Calculated properties

Crystal, Space group, System, Theory, Remark, Highest-frequency Γ mode without LO–TO splitting [cm-1]
ordered In0.25Al0.75Sb, #156, under biaxial strain of +2% in the (11-20) plane, DFT-r2SCAN, without LO-TO splitting, 312